Simulation summary

[PBE0-D4//rev-vdW-DF2] Al(NH₃)Cl₃(cr), molecular crystal, space group Pbca, 8 formula units per primitive cell (remark: the same calculation in rev-vdW-DF2 missed its lab check on differences between like compounds): static sublimation energy without vibrational contributions = 111.5 kJ mol⁻¹, heat of sublimation at 298 K = 107.0 kJ mol⁻¹, change in D4 dispersion energy on sublimation (static, gas minus crystal) = 59.0 kJ mol⁻¹
[PBE0-D4//rev-vdW-DF2] solid Co(C6H12N3S2)3 (C6H12N3S2 has SMILES CN(C)C(=S)N=C([S-])N(C)C), molecular crystal, space group Pca21, 4 formula units per primitive cell (remark: the same calculation in rev-vdW-DF2 missed its lab check on differences between like compounds): static sublimation energy without vibrational contributions = 207.7 kJ mol⁻¹, heat of sublimation at 298 K = 200.6 kJ mol⁻¹, change in D4 dispersion energy on sublimation (static, gas minus crystal) = 203.8 kJ mol⁻¹
[r2SCAN-D4//rev-vdW-DF2] the sublimation Zn2(C10H24N3O)2(Et)2(s) → Zn2(C10H24N3O)2(Et)2(g) (C10H24N3O has SMILES CN(C)CC([O-])(CN(C)C)CN(C)C), molecular crystal, space group P-1, 1 formula unit per primitive cell (remark: the same calculation in rev-vdW-DF2 missed its lab check on differences between like compounds): static sublimation energy without vibrational contributions = 156.9 kJ mol⁻¹, heat of sublimation at 298 K = 153.9 kJ mol⁻¹, change in D4 dispersion energy on sublimation (static, gas minus crystal) = 104.8 kJ mol⁻¹
[r2SCAN-D4//rev-vdW-DF2] Ru(C₅H₅)(CO)₂I(cr), molecular crystal, space group P21/c, 4 formula units per primitive cell, an ordered model of a disordered crystal (remark: the same calculation in rev-vdW-DF2 missed its lab check on differences between like compounds): static sublimation energy without vibrational contributions = 94.3 kJ mol⁻¹, heat of sublimation at 298 K = 89.1 kJ mol⁻¹, change in D4 dispersion energy on sublimation (static, gas minus crystal) = 46.2 kJ mol⁻¹
[r2SCAN+rVV10//rev-vdW-DF2] the sublimation 1/2 Al2(C2H7N2)2(Me)4(s) → AlC4H13N2(g) (C2H7N2 has SMILES CN(C)[NH-]), molecular crystal, space group P-1, 1 formula unit per primitive cell, hypothetical packing copied from the Ga analogue (remark: the same calculation in rev-vdW-DF2 missed its lab check on differences between like compounds): static sublimation energy without vibrational contributions = 164.7 kJ mol⁻¹, heat of sublimation at 298 K = 157.3 kJ mol⁻¹
[rev-vdW-DF2] solid Ru(cod)(C7H7F) (C7H7F has SMILES Cc1ccc(F)cc1), molecular crystal, space group P21/c, 4 formula units per primitive cell, an ordered model of a disordered crystal (remark: this method missed its lab check on differences between like compounds; this functional's sublimation energies depend on the pseudopotentials): static sublimation energy without vibrational contributions = 111.0 kJ mol⁻¹, ΔH_sub(298 K) estimated as ΔE_static − 2RT = 106.1 kJ mol⁻¹, static sublimation energy without molecular relaxation = 112.7 kJ mol⁻¹, ΔE_relax (isolated molecule, crystal geometry → optimized geometry) = -1.7 kJ mol⁻¹
[PBE0-D4//rev-vdW-DF2] the sublimation Sn2(NEt2)2(Me)4Cl2(s) → Sn2(NEt2)2(Me)4Cl2(g), molecular crystal, space group C2/c, 4 formula units per primitive cell (remark: the same calculation in rev-vdW-DF2 missed its lab check on differences between like compounds): static sublimation energy without vibrational contributions = 129.4 kJ mol⁻¹, ΔH_sub(298 K) estimated as ΔE_static − 2RT = 124.4 kJ mol⁻¹, change in D4 dispersion energy on sublimation (static, gas minus crystal) = 120.8 kJ mol⁻¹
[rev-vdW-DF2] solid Zr(C9H19O4Si2)2(OSiMe3)2 (C9H19O4Si2 has SMILES C[Si](C)(C)OC(=O)C=C([O-])O[Si](C)(C)C), molecular crystal, space group C2/c, 2 formula units per primitive cell (remark: this method missed its lab check on differences between like compounds; the volume may be wrong, to judge by measurements; this functional's sublimation energies depend on the pseudopotentials): static sublimation energy without vibrational contributions = 164.9 kJ mol⁻¹, heat of sublimation at 298 K = 160.2 kJ mol⁻¹, static sublimation energy without molecular relaxation = 183.0 kJ mol⁻¹, ΔE_relax (isolated molecule, crystal geometry → optimized geometry) = -18.1 kJ mol⁻¹
[rev-vdW-DF2] the sublimation 1/2 Mo2O2Cl8(s) → MoCl4O(g), molecular crystal, space group P-1, 1 formula unit per primitive cell (remark: this method missed its lab check on differences between like compounds; this functional's sublimation energies depend on the pseudopotentials): static sublimation energy without vibrational contributions = 75.0 kJ mol⁻¹, heat of sublimation at 298 K = 70.2 kJ mol⁻¹
[PBE0-D4//rev-vdW-DF2] solid Sc(C5HMe4)2(allyl) (C5HMe4 has SMILES Cc1c(C)c(C)[cH-]c1C), molecular crystal, space group P21/c, 4 formula units per primitive cell (remark: the same calculation in rev-vdW-DF2 missed its lab check on differences between like compounds): static sublimation energy without vibrational contributions = 104.8 kJ mol⁻¹, ΔH_sub(298 K) estimated as ΔE_static − 2RT = 99.9 kJ mol⁻¹, change in D4 dispersion energy on sublimation (static, gas minus crystal) = 122.3 kJ mol⁻¹
[rev-vdW-DF2] solid Cu(C7H10)(tfac) (C7H10 has SMILES C=C(C)C#CCC), molecular crystal, space group P-1, 2 formula units per primitive cell (remark: this method missed its lab check on differences between like compounds; this functional's sublimation energies depend on the pseudopotentials): static sublimation energy without vibrational contributions = 117.9 kJ mol⁻¹, heat of sublimation at 298 K = 113.3 kJ mol⁻¹, static sublimation energy without molecular relaxation = 120.2 kJ mol⁻¹, ΔE_relax (isolated molecule, crystal geometry → optimized geometry) = -2.3 kJ mol⁻¹
[r2SCAN-D4//rev-vdW-DF2] the sublimation 1/2 Cu2(C10H22N3)2(s) → CuC10H22N3(g) (C10H22N3 has SMILES CC(C)N=C([N-]C(C)C)NC(C)C), molecular crystal, space group C2/c, 2 formula units per primitive cell (remark: the same calculation in rev-vdW-DF2 missed its lab check on differences between like compounds): static sublimation energy without vibrational contributions = 306.2 kJ mol⁻¹, ΔH_sub(298 K) estimated as ΔE_static − 2RT = 301.3 kJ mol⁻¹
[rev-vdW-DF2] solid Zr(C15H28N3)(hmds)(NMe2)2 (C15H28N3 has SMILES CN(C)C(=NC1CCCCC1)[N-]C1CCCCC1), molecular crystal, space group P-1, 2 formula units per primitive cell (remark: this method missed its lab check on differences between like compounds; this functional's sublimation energies depend on the pseudopotentials): static sublimation energy without vibrational contributions = 163.5 kJ mol⁻¹, ΔH_sub(298 K) estimated as ΔE_static − 2RT = 158.6 kJ mol⁻¹, static sublimation energy without molecular relaxation = 169.6 kJ mol⁻¹, ΔE_relax (isolated molecule, crystal geometry → optimized geometry) = -6.1 kJ mol⁻¹
[r2SCAN+rVV10//rev-vdW-DF2] solid Nb(C7H7)(C5H4Me) (C7H7 has SMILES C1=CC=C[CH-]C=C1), molecular crystal, space group P21/c, 4 formula units per primitive cell, hypothetical packing copied from the Ta analogue (remark: the same calculation in rev-vdW-DF2 missed its lab check on differences between like compounds): static sublimation energy without vibrational contributions = 108.8 kJ mol⁻¹, ΔH_sub(298 K) estimated as ΔE_static − 2RT = 103.9 kJ mol⁻¹
[rev-vdW-DF2] sublimation of crystalline Mn₂(CO)₁₀ as intact molecules, molecular crystal, space group C2/c, 2 formula units per primitive cell (remark: this method missed its lab check on differences between like compounds; this functional's sublimation energies depend on the pseudopotentials): static sublimation energy without vibrational contributions = 83.6 kJ mol⁻¹, heat of sublimation at 298 K = 78.8 kJ mol⁻¹, static sublimation energy without molecular relaxation = 91.4 kJ mol⁻¹, ΔE_relax (isolated molecule, crystal geometry → optimized geometry) = -7.8 kJ mol⁻¹
[r2SCAN+rVV10//rev-vdW-DF2] solid Ga(C5H10NOS)(Et)2 (C5H10NOS has SMILES CCN(CC)C(=O)[S-]), molecular crystal, space group P21/c, 4 formula units per primitive cell, hypothetical packing copied from the In analogue (remark: the same calculation in rev-vdW-DF2 missed its lab check on differences between like compounds): static sublimation energy without vibrational contributions = 113.0 kJ mol⁻¹, ΔH_sub(298 K) estimated as ΔE_static − 2RT = 108.0 kJ mol⁻¹
[rev-vdW-DF2] sublimation Ga3(NMe2)3H6(s) → Ga3(NMe2)3H6(g), molecular crystal, space group P21/c, 4 formula units per primitive cell (remark: this method missed its lab check on differences between like compounds; this functional's sublimation energies depend on the pseudopotentials): static sublimation energy without vibrational contributions = 90.0 kJ mol⁻¹, heat of sublimation at 298 K = 86.4 kJ mol⁻¹, static sublimation energy without molecular relaxation = 92.0 kJ mol⁻¹, ΔE_relax (isolated molecule, crystal geometry → optimized geometry) = -2.0 kJ mol⁻¹
[PBE0-D4//rev-vdW-DF2] solid Ti(C7H7)(C5H4Me) (C7H7 has SMILES C1=CC=C[CH-]C=C1), molecular crystal, space group P21/c, 4 formula units per primitive cell, hypothetical packing copied from the Zr analogue (remark: the same calculation in rev-vdW-DF2 missed its lab check on differences between like compounds): static sublimation energy without vibrational contributions = 89.0 kJ mol⁻¹, heat of sublimation at 298 K = 83.3 kJ mol⁻¹, change in D4 dispersion energy on sublimation (static, gas minus crystal) = 90.4 kJ mol⁻¹
[PBE0-D4//rev-vdW-DF2] solid Zr(C4H9Se)2(C5H5)2 (C4H9Se has SMILES CC(C)(C)[Se-]), molecular crystal, space group P41212, 4 formula units per primitive cell (remark: the same calculation in rev-vdW-DF2 missed its lab check on differences between like compounds): static sublimation energy without vibrational contributions = 123.8 kJ mol⁻¹, heat of sublimation at 298 K = 118.2 kJ mol⁻¹, change in D4 dispersion energy on sublimation (static, gas minus crystal) = 122.2 kJ mol⁻¹
[r2SCAN-D4//rev-vdW-DF2] solid Al(CH2tBu)2(acac) (CH2tBu has SMILES CC(C)(C)[CH2-]), molecular crystal, space group P-1, 2 formula units per primitive cell, hypothetical packing copied from the In analogue (remark: the same calculation in rev-vdW-DF2 missed its lab check on differences between like compounds): static sublimation energy without vibrational contributions = 99.1 kJ mol⁻¹, ΔH_sub(298 K) estimated as ΔE_static − 2RT = 94.1 kJ mol⁻¹, change in D4 dispersion energy on sublimation (static, gas minus crystal) = 66.4 kJ mol⁻¹
[rev-vdW-DF2] solid Sn(Me)Cl3, molecular crystal, space group Pna21 (remark: this method missed its lab check on differences between like compounds; this functional's sublimation energies depend on the pseudopotentials): static sublimation energy without vibrational contributions = 73.2 kJ mol⁻¹, heat of sublimation at 298 K = 67.8 kJ mol⁻¹, static sublimation energy without molecular relaxation = 84.3 kJ mol⁻¹, ΔE_relax (isolated molecule, crystal geometry → optimized geometry) = -11.0 kJ mol⁻¹
[PBE0-D4//rev-vdW-DF2] solid Mo(C5Me5)(CH2SiMe3)O2 (CH2SiMe3 has SMILES C[Si](C)(C)[CH2-]), molecular crystal, space group Pnma, 4 formula units per primitive cell, hypothetical packing copied from the W analogue (remark: the same calculation in rev-vdW-DF2 missed its lab check on differences between like compounds): static sublimation energy without vibrational contributions = 111.2 kJ mol⁻¹, ΔH_sub(298 K) estimated as ΔE_static − 2RT = 106.2 kJ mol⁻¹, change in D4 dispersion energy on sublimation (static, gas minus crystal) = 116.3 kJ mol⁻¹
[r2SCAN+rVV10//rev-vdW-DF2] solid C6H16Cl2GeN2 (SMILES CN(C)CC[N+](C)(C)[Ge-]([Cl])[Cl]), molecular crystal, space group P21/c, 4 formula units per primitive cell (remark: the same calculation in rev-vdW-DF2 missed its lab check on differences between like compounds): static sublimation energy without vibrational contributions = 124.8 kJ mol⁻¹, ΔH_sub(298 K) estimated as ΔE_static − 2RT = 119.9 kJ mol⁻¹
[rev-vdW-DF2] Hf(C₅H₅)₃(cr), molecular crystal, space group P63/m, 2 formula units per primitive cell (remark: this method missed its lab check on differences between like compounds; this functional's sublimation energies depend on the pseudopotentials): static sublimation energy without vibrational contributions = 126.7 kJ mol⁻¹, ΔH_sub(298 K) estimated as ΔE_static − 2RT = 121.7 kJ mol⁻¹, static sublimation energy without molecular relaxation = 127.7 kJ mol⁻¹, ΔE_relax (isolated molecule, crystal geometry → optimized geometry) = -1.0 kJ mol⁻¹
[rev-vdW-DF2] sublimation Sn(Me)3(OH)(s) → Sn(Me)3(OH)(g), chain structure, space group P21, an ordered model of a disordered crystal (remark: this method missed its lab check on differences between like compounds; this functional's sublimation energies depend on the pseudopotentials): static sublimation energy without vibrational contributions = 93.4 kJ mol⁻¹, heat of sublimation at 298 K = 85.6 kJ mol⁻¹
[PBE0-D4//rev-vdW-DF2] solid C16H48SSi8 (SMILES C[Si](C)(C)[Si]1([Si](C)(C)C)S[Si]([Si](C)(C)C)([Si](C)(C)C)[Si](C)(C)[Si]1(C)C), molecular crystal, space group P2/c, 2 formula units per primitive cell (remark: the same calculation in rev-vdW-DF2 missed its lab check on differences between like compounds): static sublimation energy without vibrational contributions = 115.4 kJ mol⁻¹, ΔH_sub(298 K) estimated as ΔE_static − 2RT = 110.4 kJ mol⁻¹, change in D4 dispersion energy on sublimation (static, gas minus crystal) = 141.7 kJ mol⁻¹
[PBE0-D4//rev-vdW-DF2] solid C9H27ClGe4 (SMILES [CH3][Ge]([CH3])([CH3])[Ge]([Cl])([Ge]([CH3])([CH3])[CH3])[Ge]([CH3])([CH3])[CH3]), molecular crystal, space group Pa-3, 8 formula units per primitive cell, hypothetical packing copied from the Si analogue (remark: the same calculation in rev-vdW-DF2 missed its lab check on differences between like compounds): static sublimation energy without vibrational contributions = 96.1 kJ mol⁻¹, ΔH_sub(298 K) estimated as ΔE_static − 2RT = 91.2 kJ mol⁻¹, change in D4 dispersion energy on sublimation (static, gas minus crystal) = 104.2 kJ mol⁻¹
[r2SCAN-D4//rev-vdW-DF2] solid Fe(C5H4Me)2, molecular crystal, space group P21/c, 4 formula units per primitive cell (remark: the same calculation in rev-vdW-DF2 missed its lab check on differences between like compounds): static sublimation energy without vibrational contributions = 83.8 kJ mol⁻¹, ΔH_sub(298 K) estimated as ΔE_static − 2RT = 78.8 kJ mol⁻¹, change in D4 dispersion energy on sublimation (static, gas minus crystal) = 52.8 kJ mol⁻¹
[r2SCAN-D4//rev-vdW-DF2] solid C12H26Br2GeN2 (SMILES CC1C(C)[N](C(C)(C)C)[Ge]([Br])([Br])[N]1C(C)(C)C), molecular crystal, space group P21/c, 4 formula units per primitive cell, hypothetical packing copied from the Si analogue, an ordered model of a disordered crystal (remark: the same calculation in rev-vdW-DF2 missed its lab check on differences between like compounds): static sublimation energy without vibrational contributions = 86.9 kJ mol⁻¹, ΔH_sub(298 K) estimated as ΔE_static − 2RT = 81.9 kJ mol⁻¹, change in D4 dispersion energy on sublimation (static, gas minus crystal) = 60.9 kJ mol⁻¹
[r2SCAN-D4//rev-vdW-DF2] solid Ti(C14H16Ge) (C14H16Ge has SMILES [CH3][Ge]([CH3])([C]1=CC=CC=C[CH-]1)[c-]1cccc1), molecular crystal, space group Pnma, 4 formula units per primitive cell (remark: the same calculation in rev-vdW-DF2 missed its lab check on differences between like compounds): static sublimation energy without vibrational contributions = 99.2 kJ mol⁻¹, ΔH_sub(298 K) estimated as ΔE_static − 2RT = 94.2 kJ mol⁻¹, change in D4 dispersion energy on sublimation (static, gas minus crystal) = 61.4 kJ mol⁻¹
[rev-vdW-DF2] sublimation 1/2 Cu2(C10H17N2)2(s) → CuC10H17N2(g) (C10H17N2 has SMILES CC1(C)CC2CC(C)(C)[N-]C2=N1), molecular crystal, space group Pbca, 4 formula units per primitive cell (remark: this method missed its lab check on differences between like compounds; this functional's sublimation energies depend on the pseudopotentials): static sublimation energy without vibrational contributions = 347.0 kJ mol⁻¹, heat of sublimation at 298 K = 340.5 kJ mol⁻¹
[r2SCAN-D4//rev-vdW-DF2] solid Sn(S2CNEt2)2(Me)2, molecular crystal, space group C2/c, 6 formula units per primitive cell (remark: the same calculation in rev-vdW-DF2 missed its lab check on differences between like compounds): static sublimation energy without vibrational contributions = 131.1 kJ mol⁻¹, heat of sublimation at 298 K = 127.5 kJ mol⁻¹, change in D4 dispersion energy on sublimation (static, gas minus crystal) = 87.5 kJ mol⁻¹